First-principles data

HSE06 ΔSCF on r2SCAN geometries run on zinc-blende ZnS, defect pair of Ag at the Zn position and a S monovacancy (Ag_Zn–V_S), charge +1, atom: Ag with 3 S at 2.42 Å, part of the defect (remark: such values missed their lab check, which had only other elements) finished: ΔEB(Ag 3d) relative to Ag_Zn (q = -1) = 1.34 eV